Computed values

crystal & symmetry & case & method & remark & result \\
\hline
Cu2S4SiSr & I-42m & - & LDA & - & hole effective mass m_h* harmonically averaged over directions 0.638 m_e \\
ordered Cd0.25Hg0.75S & P-43m & - & r2SCAN & doubtful: the gap is so narrow that the bands may be inverted & hole effective mass m_h* harmonically averaged over directions 0.080 m_e \\
O12Sc6W & R-3 & uniaxial strain ∥ [1-100]: +1% & PBEsol & - & hole effective mass m_h* harmonically averaged over directions 1.081 m_e; strain energy 0.540 meV atom⁻¹; uniaxial stress (+ tensile, − compressive) 1.729 GPa \\
CCuNO & Cm & uniaxial strain ∥ [010]: +1.2% & HSE06 & doubtful & hole effective mass m_h* harmonically averaged over directions 3.043 m_e \\
Mn4Si7 & P-4c2 & +1.6% uniaxial strain along [001] & HISS & doubtful & hole effective mass m_h* harmonically averaged over directions 1.033 m_e \\
BrO6RhSr & P312 & - & PBEsol & - & hole effective mass m_h* harmonically averaged over directions 1.349 m_e; modulus of rigidity (Hill average) 48.31 GPa; Young's modulus (Voigt–Reuss–Hill average) 124.9 GPa; elastic stiffness constant C11 217.1 GPa; elastic stiffness constant C12 98.88 GPa \\
NaO5PZr & C2/c & (001) biaxial strain, ε = +3.6% & GAM & doubtful & hole effective mass m_h* harmonically averaged over directions 0.955 m_e \\
C2HgN2Te2 & C2/m & - & rev-vdW-DF2 & doubtful & hole effective mass m_h* harmonically averaged over directions 0.780 m_e \\
As4MgO8 & P-1 & - & PBEsol & doubtful: it relaxed to a cell whose proportions differ from the given one's by over 8% & hole effective mass m_h* harmonically averaged over directions 1.601 m_e; median ħω of optical transitions 6.464 eV \\
Br3IrTe6 & R-3c & uniaxially strained by +1.5% along [0001], zero transverse strain & rev-vdW-DF2 & - & hole effective mass m_h* harmonically averaged over directions 0.622 m_e; strain energy 1.191 meV atom⁻¹; uniaxial stress (+ tensile, − compressive) 0.871 GPa \\
RbLaSe2 & R-3m & on the lattice of RbLaS2 & WC & - & hole effective mass m_h* harmonically averaged over directions 0.564 m_e \\
Pb2S7Zn5 & R3m & - & r2SCAN & - & hole effective mass m_h* harmonically averaged over directions 0.556 m_e \\
Hf2S10SnTi2 & C2/m & +2.4% equibiaxial strain in (100), other strain components zero & rev-vdW-DF2 & - & hole effective mass m_h* harmonically averaged over directions 0.750 m_e; strain energy 8.180 meV atom⁻¹; average in-plane stress (tensile positive) 2.643 GPa \\
Ge2O8TaY & I-4m2 & - & PBEsol & - & hole effective mass m_h* harmonically averaged over directions 2.547 m_e \\
C2H3AgClN & P21/m & at 3 gigapascals & SG4 & - & hole effective mass m_h* harmonically averaged over directions 2.103 m_e \\
Pb3S2Se4Zn3 & P-3m1 & - & HLE16 & - & hole effective mass m_h* harmonically averaged over directions 0.287 m_e \\
Ba2NbO6Tl & R-3 & uniaxially strained by +1.6% along [0001], zero transverse strain & LDA & doubtful & hole effective mass m_h* harmonically averaged over directions 0.705 m_e \\
wolframite-type FeNbO4 & - & - & r2SCAN & - & hole effective mass m_h* harmonically averaged over directions 1.633 m_e; max. atomic spin moment m_s 4.127 Bohr magnetons \\
CdMg2O6Sn3 & Cm & sheared by +2.25% between the [100] and [010] axes & r2SCAN+D3(BJ) & doubtful & hole effective mass m_h* harmonically averaged over directions 0.845 m_e \\
hexaiodobenzene (C6I6) & - & (001) biaxial strain, ε = -2.25% & LDA & - & hole effective mass m_h* harmonically averaged over directions 1.465 m_e \\
Be2CdS3 & Cc & - & PBEsol & - & hole effective mass m_h* harmonically averaged over directions 0.574 m_e; median ħω of optical transitions 6.507 eV \\
BaScCuSe3 & Cmcm & +1.5% uniaxial strain along [100] & PBEsol & - & hole effective mass m_h* harmonically averaged over directions 0.386 m_e; strain energy 1.504 meV atom⁻¹; uniaxial stress (+ tensile, − compressive) 1.413 GPa \\
YSc2GaN4 & Cm & - & PBEsol & - & hole effective mass m_h* harmonically averaged over directions 0.506 m_e; modulus of rigidity (Hill average) 100.2 GPa; Young's modulus (Voigt–Reuss–Hill average) 253.3 GPa; ν_H 0.265; polycrystalline longitudinal sound velocity 7.611 km s⁻¹ \\
Rb6H4ClF & C2/m & on the lattice of K6H4ClF & r2SCAN+D3(BJ) & doubtful & hole effective mass m_h* harmonically averaged over directions 1.593 m_e \\